Simulation summary

Crystal  Space group  System  Method  Remark  Result
an adlayer of atomic P on Al/Ni-terminated NiAl(110)  -  0.94 nm² cell  rev-vdW-DF2  -  surface work function at 8.5 adsorbates/nm² 5.30 eV; average Bader charge per adsorbate at a coverage of 8.5 nm⁻² -0.60 e; surface work function at 10.7 adsorbates/nm² 5.16 eV; average Bader charge per adsorbate at a coverage of 10.7 nm⁻² -0.52 e; surface work function at 12.8 adsorbates/nm² 4.89 eV; average Bader charge per adsorbate at a coverage of 12.8 nm⁻² -0.39 e
gaseous TiCpF3⁺  -  doublet, cation of: (cyclopentadienyl)trifluorotitanium  ωB97X-D3(BJ)  -  center-to-ligand d_min(Ti–C) 2.434 Å; longest Ti(center)–C(ligand) distance 2.507 Å; centre-to-ligand Ti–F distance 1.729 Å; smallest Cp–Ti–F bond angle 108 °; max ∠(Cp–Ti–F) 115 °; minimum bond angle θ(F–Ti–F) 107 °
bare TiN(100) versus amorphous SiO2 with 4.1 OH per nm²  -  initial uptake of MoCl5 after the inhibitor pyridine (100 Pa; a full layer wherever it stays), precursor at 10 Pa  transition-state theory on r²SCAN+rVV10 (no better than guessing on published processes)  this method missed its lab check on sticking probabilities; first steps on ideal surfaces, not a film's selectivity; one patch of a glass that a learned potential made; the limits are for a further step that takes 1 s or no time; the slab has a lower form; this approach missed its lab check on selectivity; uptake on SiO2 may be too low; uptake on TiN(100) may be too high  lower bound of log10 of the TiN(100)-to-SiO2 uptake-rate ratio at 550 °C 0.9; upper limit of the base-10 logarithm of the uptake rate on TiN(100) relative to SiO2 at 550 °C 2.2
Ru2Al3  I4/mmm  Os2Al3-type structure, in tension along [001], other stresses relaxed  r2SCAN  -  minimum eigenvalue of the acoustic tensor at 15% tensile strain 23.6 GPa
body-centered cubic Mo  -  V_Mo–Pt_Mo pair, in the lowest form on its migration path  RPBE  a rival form or path lies close; the same calculation in PBEsol missed its lab check  defect relaxation volume -6.5 Å3
organosilicate glass (SiCOH) with two methyl groups to three Si (modelled as Si27C18O45H54)  -  one Ar atom, at one cell's bottleneck, centred 1.8 Å from the nearest atom of the undisturbed glass, closest contact Ar to H 2.74 Å  r²SCAN on r²SCAN+rVV10 geometries  not checked against measurements; the glass is a bond-switching model  overall permeation barrier along the optimal minimum-energy path (MEP) through the glass, referenced to the isolated gas species 0.25 eV; bottleneck energy of the easiest diffusion path through the glass, relative to the most stable site 0.31 eV
formation of HCl and Si(OH)(OSiH3)3 from H2O and SiCl(OSiH3)3 in aqueous solution  -  undissociated molecules at 1 mol/L in pure water, no explicit solvent  r²SCAN-D4/SMD//B3LYP-D4  checked against only a few measurements  ΔG_rxn at 25 °C -9.9 kJ mol⁻¹
anatase TiO2 supercell of 8 formula units with 1 Y and 1 Sb substituting for Ti  -  lowest arrangement found, stress-free, space group Cm, the ideal anatase cell's axes a ≤ b  LDA  not checked against measurements; functionals disagree on whether it's polar; the cell is polar, so this may be a frozen ferroelectric's response; includes local shifts around the defects  formal-charge ionic polarization 6.6 μC cm⁻²
intermediate in the gas-phase exchange of ligands between ZrF4 and AlI3 to give ZrF3I and AlFI2  -  singlet, with both the old and the new bonds, off the path  r²SCAN-D4//ωB97X-D3(BJ)  not checked against measurements  H_rel (298 K, separated reactants as zero) -107.7 kJ mol⁻¹
dissociative electron attachment to gas-phase AlI yielding I⁻ and Al  -  -  ωB97M-V//ωB97X-D3(BJ)  not checked against measurements  thermochemical onset at 0 K 0.77 eV
interstitial B at the coincidence interface of RuAl(110) with Ti-terminated TiN(111)  -  one solute atom per 1.64 nm², matched at 13:21 surface cells, rotated by 11.3°, TiN strained by 1.7% and -1.2%  RPBE  the same calculation in r2SCAN missed its lab check; an idealized interface, with no sites tried inside the TiN; the conductor would break within itself first  change in Griffith work of interfacial separation per solute atom (Rice-Wang, negative if embrittling), solute on the RuAl fracture surface -0.06 eV
amorphous Ga-Zn-O with Ga:Zn = 5:1  -  O atom (of a hydroxyl; neighbours Ga at 1.86 Å (which has 4 O), Zn at 2.15 Å (4 O); H at 0.972 Å; 0.97 Å from the defect) at interstitial H (charge -1; as a hydroxyl; nearest metals Ga at 2.3 Å, Zn at 2.8 Å, Ga at 3.0 Å, Ga at 3.1 Å and Ga at 3.1 Å)  r²SCAN ΔSCF  a learned potential made the glass; metals trap two of the electrons, and in HSE06 such forms are almost never as stable as charge +1; without the cell's charged background, about 0.2 eV higher per unit of positive charge  ΔE_B(O 1s) with respect to the pristine-film O average 0.65 eV
surface-fluorinated β-Ga2O3(010), 11.6 F nm⁻²  -  ligand transfer F* + HCl → Cl* + HF, which hands Cl to a top Ga atom (originally bonded to 3 F and 2 O), 1.37 nm² cell  r²SCAN+rVV10  the saddle covers only a later part of the step; the saddle may be that of another motion; the surface is metastable, as it has a lower form  vibrational zero-point correction to ΔE‡, relative to the first structure on the path 0.02 eV; change in zero-point energy from the separated reactants to the transition state 0.12 eV
a-HfO2 (6.7 OH/nm²)  -  tetrakis(dimethylamido)hafnium adsorbed on a full inhibitor layer of chlorotrimethylsilane (bound by SiMe3Cl + H* → SiC3H9* + HCl; 2.5 per nm²), less one molecule per cell,, 1.19 nm² cell  r²SCAN+rVV10  not checked against measurements; one patch of a glass that a learned potential made  molecular adsorption energy (negative if bound) -1.07 eV
dissociative (e, 2e) ionization of an isolated InH3(C2H4) molecule into free C2H4 and the loosely bound complex InH3⁺  -  -  PBE0-D3(BJ)//ωB97X-D3(BJ)  not checked against measurements  thermochemical onset at 0 K 9.81 eV
amorphous SiO2 with 4.1 OH per nm²  -  reaction O-H* + SiH3(NiPr2) → O-SiH3* + HNiPr2 (SiH3(NiPr2) = (diisopropylamino)silane), 1.45 nm² cell, gas at 10 Pa  transition-state theory on ωB97M-V//r²SCAN+rVV10  r2SCAN+rVV10 missed its lab check on sticking probabilities; one patch of a glass that a learned potential made; the reference surface relaxed to a lower form; the slab has a lower form  activation energy of the reaction from the adsorbed state, from the local Arrhenius slope at 250 °C 0.30 eV; log10 of the rate constant from the adsorbed state in s⁻¹ at 250 °C 9.7; log10(k_−1/s⁻¹) for the reverse step at 250 °C 8.1; decadic logarithm of the reaction probability per incident molecule at 250 °C -0.3
aqueous oxidation of the Si-Si bond of SiH3-SiH3 (a cluster model of silicon) by H2O2  -  3 further explicit waters, etchant at 1 mol/L, an alternative to the lowest path found, multistep oxidation  DLPNO-CCSD(T)/CBS//B3LYP-D4 plus ωB97M-V/SMD solvation  this method missed its lab check  ΔG‡ at 25 °C (maximum rise in G from the reactants or any prior minimum) 145.3 kJ mol⁻¹
isolated neutral Ne–Xe atom pair  -  lowest electronic state found, head-on collision, by centre-of-mass energy  scalar-relativistic CCSD(T)  the same calculation in r2SCAN missed its lab check on noble gases' repulsion below 80 eV  distance of closest approach r_0 at E = 1000 eV 0.509 Å; distance of closest approach r_0 at E = 3000 eV 0.3379 Å
an isolated pair of neutral Pd and Pt atoms  -  lowest electronic state found, relative to the separate atoms  scalar-relativistic Hartree-Fock  not checked against measurements; lacks spin-orbit coupling, which matters here  energy relative to the separated atoms at R = 1.8 Å 7.463 eV; energy relative to the separated atoms at R = 2 Å 2.658 eV; energy relative to the separated atoms at R = 2.2 Å 0.434 eV
an O vacancy holding one H in amorphous In-Ga-Zn oxide (In:Ga:Zn = 1:1:4)  -  mean over 3 sites with 1 Ga + 2 Zn around the site  HSE06  a learned potential made the glass; not checked against measurements  energy of reaction per H for incorporation of H from H2 gas into the vacancy, q = 0 before and +1 after filling, E_F at CBM (negative = exothermic) -0.26 eV; energy of reaction per H for incorporation of H from H2 gas into the vacancy, q = +2 before and +1 after filling, E_F at CBM (negative = exothermic) -0.77 eV
InP  F-43m  under a constant hydrostatic pressure of 8 GPa, in shear on (111) along [11-2], other stresses relaxed, stress and strain counted from the hydrostatic state  PBEsol  -  Cauchy shear stress at 21% shear strain 2.55 GPa; Cauchy shear stress at 24.5% shear strain 2.57 GPa; Cauchy shear stress at 26.2% shear strain 2.56 GPa; Cauchy shear stress at 28% shear strain 2.48 GPa
isolated neutral Co–Zr atom pair  -  lowest electronic state found, head-on collision, by centre-of-mass energy  scalar-relativistic r²SCAN  not checked against measurements  distance of closest approach r_0 at E = 300 eV 0.795 Å; distance of closest approach r_0 at E = 1000 eV 0.595 Å; distance of closest approach r_0 at E = 3000 eV 0.4143 Å
a Si dangling bond (backed by three N) near the interface of Si3N4 on the polar faces of GaN  -  1.0 Å into the amorphous Si3N4 from interface 2, the N face, (000-1), of GaN against Si3N4, total charge 0, reaction: Si• + H2 → Si-H + H  HSE06  one path at one site in one model; not checked against measurements  activation barrier in the forward direction 0.57 eV
(0001) face of beta-Si3N4 carrying 6.0 NH2 sites and 6.0 NH sites per nm²  -  band of the symmetric N-H stretch of hydrogen-bonded NH2 bonded to Si (one mode per cell) at the reacting site after the step N-H* + MoF6 → N-MoF5* + HF, 1.5 nm² cell  r²SCAN+rVV10  such values missed their lab check in r2SCAN+rVV10; the product may have lower forms; rough for a hydrogen-bonded group  anharmonic vibrational frequency in the Morse approximation 3329 cm⁻¹